{"compound": "Al10ZnO16(10-11)", "space_group": "R3m", "method": "r2SCAN+rVV10", "remark": "may be polar", "surface energy [J/m²]": 1.96}
{"compound": "Nb2Ta3Ti(131)", "space_group": "Cmmm", "method": "r²SCAN", "surface energy [J/m²]": 2.31}
{"compound": "La27Ir17Zn", "space_group": "P1", "system": "(010) surface", "method": "r²SCAN", "surface energy [J/m²]": 0.83}
{"compound": "HfTmN2(110)", "space_group": "P4/mmm", "method": "r²SCAN", "surface energy [J/m²]": 1.40}
{"compound": "L12 Rh3Sc(110)", "method": "r2SCAN+rVV10", "surface energy [J/m²]": 2.59}
{"compound": "AuCu II(114)", "method": "r²SCAN", "surface energy [J/m²]": 1.27}
{"compound": "normal spinel zinc orthostannate(100)", "method": "r²SCAN", "surface energy [J/m²]": 1.18}
{"compound": "TaNbO4", "space_group": "Cmmm", "system": "(110) surface", "method": "r²SCAN", "surface energy [J/m²]": 1.39}
{"compound": "half-Heusler SnAuMg(111)", "method": "r²SCAN", "surface energy [J/m²]": 0.85}
{"compound": "MnZnPb2O6(0001)", "space_group": "R3", "method": "r²SCAN", "surface energy [J/m²]": 0.13}
{"compound": "TcIn7Ag8Te8Se8(021)", "space_group": "C2", "method": "r²SCAN", "remark": "may be polar", "surface energy [J/m²]": 0.33}
{"compound": "Cu2Pt3Pr(30-31)", "space_group": "P6/mmm", "method": "r²SCAN", "remark": "perhaps lowered by a distortion", "surface energy [J/m²]": 1.65}
{"compound": "RhZr3S(130)", "space_group": "Cmcm", "method": "r²SCAN", "surface energy [J/m²]": 1.38}
{"compound": "AlCo2Y2(013)", "space_group": "Immm", "method": "r²SCAN", "surface energy [J/m²]": 1.36}
{"compound": "strontium metaniobate(201)", "space_group": "Pnma", "method": "r²SCAN", "surface energy [J/m²]": 0.81}
{"compound": "Nb12RuBi3O36(001)", "space_group": "P1", "method": "r²SCAN", "surface energy [J/m²]": 0.90}
{"compound": "W3V8Ti(10-13)", "space_group": "P3m1", "method": "r²SCAN", "surface energy [J/m²]": 3.11}
{"compound": "SrNi2Al9", "space_group": "P6/mmm", "system": "(20-21) surface, no spin", "method": "r²SCAN", "surface energy [J/m²]": 1.00}
{"compound": "Bi4Ba8O17(010)", "space_group": "Cm", "method": "r²SCAN", "surface energy [J/m²]": 0.68}
{"compound": "CsCl-type RhSm(110)", "method": "r²SCAN", "surface energy [J/m²]": 1.22}
{"compound": "HfSi2O6(100)", "space_group": "C2/c", "method": "r²SCAN", "surface energy [J/m²]": 1.12}
{"compound": "Sc2Sr3O6(001)", "space_group": "I4/mmm", "method": "r²SCAN", "surface energy [J/m²]": 0.85}
{"compound": "TaCa2N3(010)", "space_group": "C2/c", "method": "r²SCAN", "surface energy [J/m²]": 0.95}
{"compound": "MoScN2(10-14)", "space_group": "R-3m", "method": "r²SCAN", "surface energy [J/m²]": 1.01}